formula  system  theory  remark  result
hydroxylated monoclinic ZrO2(-111), with 4.5 bridging OH per nm², carrying the product of O-H* + Ru(PhEt)(Et-chd) → O-Ru(PhEt)(Et-chd·H)*  reaction Ru(PhEt)(Et-chd·H)* + H2 → RuH(PhEt)(Et-chd·H)* + H* (with that H on an atom that held the fragment), 1.33 nm² cell  optB88-vdW//r2SCAN+rVV10  not checked against measurements; a higher saddle may lie on the way; a lower path may exist; an unconfirmed saddle; the reference surface relaxed to a lower form; the surface rearranged as it relaxed  transition-state energy (relative to the separated reactants) 0.94 eV
amorphous Si₃N₄ surface with 4.3 F atoms and 4.3 NH groups per nm²  reaction Hf(OtBu)4 → Hf(OtBu)3* + OtBu* (opening one of the surface's Si-N bonds; Hf(OtBu)4 = tetrakis(tert-butoxo)hafnium), surface cell area 1.16 nm²  HSE06-D3(BJ)//r2SCAN+rVV10  r2SCAN+rVV10 missed its lab check on barriers; a higher saddle may lie on the way; crowded by its periodic images; its edge-sharing tetrahedra may be unusually reactive; one patch of a glass that a learned potential made; the slab has a lower form  activation barrier (from the adsorbed state) 0.67 eV; transition-state energy (relative to the separated reactants) -0.71 eV
bare W(110)  reaction Mo(cht)(CO)3 → Mo(cht)(CO)2* + CO* (Mo(cht)(CO)3 = tricarbonyl(cycloheptatriene)molybdenum) at a full inhibitor layer of ethanol (bound by EtOH → C2H5O* + ½ H2; 6.7 per nm²), less one molecule per cell,, 1.48 nm² cell, gas at 10 Pa  transition-state theory on rev-vdW-DF2//r2SCAN+rVV10  not checked against measurements; a higher saddle may lie on the way; a spectator ligand has slipped on or left its metal; from a constrained structure, not a true saddle; the reference layer relaxed to a lower form; with estimated vibrations  log10 of the net rate per site in s⁻¹, ignoring competing reactions (150 °C) -28.2; log10 of the net rate per site in s⁻¹, ignoring competing reactions (250 °C) -23.6; log10 of the net rate per site in s⁻¹, ignoring competing reactions (350 °C) -20.5
a-Al₂O₃ (7.2 OH/nm²)  reaction O-[C3H9Si]* + InCp → O-In* + [C3H9Si]C5H5 (InCp = (cyclopentadienyl)indium) at a full inhibitor layer of (dimethylamino)trimethylsilane (bound by SiMe3(NMe2) + H* → SiC3H9* + C2H7N; 2.7 per nm²), surface cell area 1.11 nm²  r2SCAN+rVV10  not checked against measurements; one patch of a glass that a learned potential made; the slab has a lower form  reaction energy (from the separated reactants to the adsorbed products) 1.14 eV; reaction energy (from the separated reactants to the separated products) 1.86 eV